When the etch step (*O)2SiF2 + HF(g) + HF(g) → (*O)SiF3 + *OH + HF(g) (HF breaking the Si-O back bond, with a second HF as the proton's relay; once the site has reacted with 1 HF) on F-terminated α-cristobalite SiO2(101) (4.9 F nm⁻²) (1.63 nm² supercell) is calculated with RPBE//r2SCAN+rVV10 (remark: not checked against measurements; a better way to the gas may need less), the desorption energy of the gas-phase product is 0.02 eV.